Simulation summary

crystal & method & remark & log10 of the desorption rate constant in s⁻¹ (200 °C) & log10 of the desorption rate constant in s⁻¹ (300 °C) & log10 of the desorption rate constant in s⁻¹ (400 °C) \\
\hline
atomic I adsorbed on Al/Rh-terminated RhAl(110) & detailed balance with unit sticking on RPBE//rev-vdW-DF2 & the same calculation in rev-vdW-DF2 missed its lab check on binding energies & -12.6 & -8.0 & -4.7 \\